| crystal | functional | remark | log10(k_des/s⁻¹) at 200 °C | log10(k_des/s⁻¹) at 300 °C | log10(k_des/s⁻¹) at 400 °C |
|---|---|---|---|---|---|
| CH₂CHCHCH₂(ads) on Rh(111) | detailed balance with unit sticking on optB88-vdW//rev-vdW-DF2 | the same calculation in rev-vdW-DF2 missed its lab check on binding energies | -5.2 | -1.1 | 1.6 |